Simulation summary

PBEsol predicts that Ba3SrH4N4 (Imm2, #44) has an electron effective mass of 0.33 m₀. GW (G0W0@r²SCAN) gives K2CaIBr3 (Cm, #8) a theoretical band gap of 6.06 eV. HSE06 predicts that Ca2AlF8 (C2/m, #12) has a volume per atom of 13.0 A^3/atom. r2SCAN gives SnPbHgO2Cl2 (Cm) a theoretical lowest direct band-gap energy E_dir of 2.587 eV. HSE06 predicts that MoPt5 (Cmmm, #65) (lattice parameters set to FePt5 values) has a theoretical band gap of 0.00 eV. LDA gives AuSbO4 (C2/c, #15) an electron effective mass of 0.82 m₀. HSE06 predicts that Rh4Ni (I4/m, #87) (under 10 GPa pressure) (remark: without LO-TO splitting) has a highest-frequency Γ mode without LO–TO splitting of 243 cm-1. MACE-MPA-0+D3(BJ) (machine-learned potential) predicts that ZrSe2Br2 (C2/m, #12) has an arithmetic mean of the Voigt and Reuss shear moduli of 16.32 GPa, an isotropic Young's modulus in the Voigt–Reuss–Hill (VRH) scheme of 40.17 GPa and a Poisson's ratio (Voigt–Reuss–Hill average) of 0.230. PBEsol+DMFT predicts that Pt2PdSn (P4/mmm, #123) has a largest long-lived d-shell local moment in the paramagnetic state of 0.020 Bohr magnetons, a maximum short-time (τ = 0) d-shell moment of 0.727 Bohr magnetons and a QP mass enhancement of 1.014. DSH predicts that Cd4Se3Te (Pm, #6) has a theoretical band gap of 1.64 eV. r2SCAN gives NaCuS (F-43m, #216) an electron effective mass of 0.14 m₀. AM05 predicts that TiTaCoAl5 (P4/mmm, #123) (remark: not the ground state) has a ΔH_f of -0.22 eV atom⁻¹.